Simulation summary

Crystal & Symmetry & Case & Method & Result \\
\hline
ordered InSe$_{0.75}$S$_{0.25}$ & P3m1 & shear strain of +4.5% between the [11$\bar{2}$0] and [0001] directions & rev-vdW-DF2 & energy relative to the unstrained structure 1.369 meV/atom; shear stress τ 0.318 GPa \\
BST 50/50 & Fm$\bar{3}$m & +1.5% isotropic strain within the (001) plane & MACE-MPA-0+D3(BJ) (machine-learned potential) & energy relative to the unstrained structure 5.851 meV/atom; ⟨σ$_∥$⟩ (tension positive) 4.865 GPa \\
CuGaInO$_4$ & R3m & uniaxially strained by -1.5% along [11$\bar{2}$0] & PET-OMat-S (machine-learned potential) & energy relative to the unstrained structure 0.853 meV/atom; σ$_{uniaxial}$ (tensile > 0) -1.520 GPa \\
ZrTaCoSi2 & I-4m2 & -3% biaxial strain in the (001) plane & PET-OMat-S (machine-learned potential) & energy relative to the unstrained structure 28.86 meV/atom; ⟨σ$_∥$⟩ (tension positive) -9.952 GPa \\